Simulation summary

compound; symmetry; case; theory; remark; computed band gap [eV]; measured
Pd₂CaAs₂P₂; Immm, no. 71; -; revTPSS; -; 0.00; -
Si₂GeSn; R-3m, no. 166; -; r²SCAN; -; 0.00; -
Mg₂Cd₂SeTe₃; P3m1, no. 156; +4.5% shear strain between [1-100] and [11-20]; HISS+SOC; -; 2.02; -
BiZrSe; Immm, no. 71; on the lattice of ZrSbSe; MS-PBEl; -; 0.00; -
ScTaO₄ (scandium orthotantalate); I4₁/amd, no. 141; -; MN15-L; -; 5.03; -
RhKS₂; P-3m1, no. 164; -; B1WC; -; 2.23; -
IrAsTe; P2₁3, no. 198; -; HSE; -; 1.54; -
Si₂Al₃; R-3m, no. 166; -; HISS; -; 0.00; -
KLa2NbO6; C2/m; -1.5% biaxial strain in the (010) plane; TASK; -; 5.06; -
GaZn2SbSO5; P1; -; HLE17; -; 0.92; -
HgKCsO₂; I4mm, no. 107; on the lattice of CsRbHgO2; HSE; -; 3.42; -
Pd₂Ca₃; Immm, no. 71; -; HISS; doubtful: it relaxed to a cell whose proportions differ from the given one's by over 8%; 0.00; -
Nb₂Mg₂O₇; C2/m, no. 12; -; CAM-B3LYP; -; 8.19; -
Mg₃BeSe₄; I-42m, no. 121; on the lattice of BeMg3S4; HSE; -; 3.74; -
β-PbO2; P42/mnm; -2.4% biaxial strain in the (100) plane; GW (G0W0 from PBEsol); doubtful: the step to a band edge, which was taken from another method's bands, may not hold here; 0.47; unstrained PbO2 (β, P42/mnm): optical gap 1.7 eV
Rb2KTlI4; P2/m; -1.2% uniaxial strain along [100]; HSE; -; 4.27; -
Hf₂N₂O; C2/m, no. 12; -; HSE; -; 2.96; -
InVO4; I41/a; -; r2SCAN+D3(BJ); -; 2.07; -
IrRuLa₄; Cmmm, no. 65; -; DFT-LDA; -; 0.00; -
Au₅Mn; Cmmm, no. 65; -; r2SCAN+SOC; -; 0.00; -
Ca₃SrSb₄N₄; Cm, no. 8; -; optB86b-vdW; -; 0.00; -
zinc-blende SiGe; F-43m, no. 216; +2.4% uniaxial strain along [001]; r²SCAN; -; 0.62; Si0.5Ge0.5 (alloy, amorphous): optical gap 1.45 eV (film, hydrogenated a-Si,Ge:H, about 50 at.% Ge, glow discharge, Tauc plot)
TiSe; P63/mmc; +1% uniaxial strain along [0001], other dimensions held; PBEsol+D3(BJ); -; 0.00; -
CdMg₃Se₄; Cmmm, no. 65; on the lattice of Mg3ZnSe4; HSE; -; 1.69; -